{"compound": "LaPtAs", "space_group": "I41md", "system": "-1.5% biaxial strain in the (110) plane", "method": "SevenNet-0 (machine-learned potential)", "lowest optical-branch frequency at the BZ center (negative for an imaginary mode) [cm^-1]": 42.89}
{"compound": "AgAlTe2", "space_group": "I-42d", "method": "optB86b-vdW", "lowest optical-branch frequency at the BZ center (negative for an imaginary mode) [cm^-1]": 25.98}
{"compound": "K3NbS4", "space_group": "I-43m", "method": "PET-OMAD-S (machine-learned potential)", "lowest optical-branch frequency at the BZ center (negative for an imaginary mode) [cm^-1]": 51.46}
{"compound": "NaS2Y", "space_group": "I41/amd", "method": "PBEsol", "lowest optical-branch frequency at the BZ center (negative for an imaginary mode) [cm^-1]": 94.70, "ε∞ (isotropic average)": 5.833, "isotropically averaged refractive index n(λ → ∞)": 2.415, "optical birefringence (extraordinary minus ordinary)": -0.061}
{"compound": "LaLuO8V2", "space_group": "I-4m2", "system": "keeping the LuInV2O8 lattice", "method": "CHGNet 0.3.0 (machine-learned potential)", "lowest optical-branch frequency at the BZ center (negative for an imaginary mode) [cm^-1]": -106.3}
{"compound": "Rh2O3(II)-type In2O3", "method": "PET-OMat-S (machine-learned potential)", "lowest optical-branch frequency at the BZ center (negative for an imaginary mode) [cm^-1]": 94.25}
{"compound": "TiRhCu", "space_group": "C2/c", "system": "+3% biaxial strain in the (010) plane", "method": "r²SCAN", "lowest optical-branch frequency at the BZ center (negative for an imaginary mode) [cm^-1]": 42.62}
{"compound": "F6ZnZr", "space_group": "R-3", "method": "PBEsol", "lowest optical-branch frequency at the BZ center (negative for an imaginary mode) [cm^-1]": 15.56}
{"compound": "SrGaP", "space_group": "P3m1", "method": "BEEF-vdW", "lowest optical-branch frequency at the BZ center (negative for an imaginary mode) [cm^-1]": 120.3}
{"compound": "GeSi2", "space_group": "I41/amd", "system": "at 0.5 GPa", "method": "PBEsol", "lowest optical-branch frequency at the BZ center (negative for an imaginary mode) [cm^-1]": 94.12, "average lattice thermal conductivity at 300 K [W m⁻¹ K⁻¹]": 57.95, "in-plane (⊥ c) lattice thermal conductivity at 300 K [W m⁻¹ K⁻¹]": 64.51, "Tr(κL)/3 at 300 K with zero isotopic mass variance [W m⁻¹ K⁻¹]": 66.06}
{"compound": "ScZrCu4Ga2", "space_group": "P-6m2", "method": "MACE-MPA-0 (machine-learned potential)", "lowest optical-branch frequency at the BZ center (negative for an imaginary mode) [cm^-1]": 86.95}
{"compound": "Ag3AsS2Te2", "space_group": "C2", "method": "MACE-MPA-0 (machine-learned potential)", "lowest optical-branch frequency at the BZ center (negative for an imaginary mode) [cm^-1]": 27.23}
{"compound": "BeCdSi2As4", "space_group": "I-4", "system": "-2.25% uniaxial strain along [001], other dimensions held", "method": "PET-OMAD-S (machine-learned potential)", "lowest optical-branch frequency at the BZ center (negative for an imaginary mode) [cm^-1]": 68.29}
{"compound": "AuIn2Pd", "space_group": "Fm-3m", "method": "PBEsol", "lowest optical-branch frequency at the BZ center (negative for an imaginary mode) [cm^-1]": 74.99}
{"compound": "alpha-oxygen (O)", "system": "at 1.5 GPa", "method": "r2SCAN+D3(BJ)", "lowest optical-branch frequency at the BZ center (negative for an imaginary mode) [cm^-1]": 26.52}
{"compound": "ordered Na0.5Li0.5GaTe2", "space_group": "I-4", "method": "r²SCAN", "lowest optical-branch frequency at the BZ center (negative for an imaginary mode) [cm^-1]": 41.44}